r2SCAN gives orthorhombic ordered Sc0.25Al0.75N in No. 38 a distance from Sc to its farthest first-shell neighbor of 2.062 angstrom.